Computed values

AgCu2Al (R3m) | PET-OMAD-S (machine-learned potential) | B_0 128 GPa
wurtzite GaN (P63mc) | PET-MAD-S 1.6+D3(BJ) (machine-learned potential) | B_0 193 GPa [experiment: bulk modulus = 187 GPa (wurtzite, bulk material, high-pressure X-ray diffraction)]
ordered W0.5Mo0.5S2 (R3m) | GFN1-xTB (tight binding) (remark: doubtful: it relaxed to a cell whose proportions differ from the given one's by over 8%) | mean atomic volume 17.2 A^3/atom
In2AlP3 (P-3m1) | DFT (PBE) | unit-cell parameter a 3.810 angstrom | lattice parameter c 9.333 angstrom | density 4.947 g/cm³ | average distance from each atom to its closest neighbor 2.654 angstrom
In2GeSiO7 (Cm) | DFT (r2SCAN) | effective mass of electrons 0.32 m_e
epsilon-CoSi, under 4 GPa pressure | PET-MAD-S 1.6 (machine-learned potential) | mean atomic volume 10.3 A^3/atom
Sn2ScTaO6 (P4/mmm) | MACE-MPA-0 (machine-learned potential) | formation enthalpy -2.39 eV per atom
Ru2CuAl6 (C2/m), at 5 GPa | DFT (PBE) | mean atomic volume 13.7 A^3/atom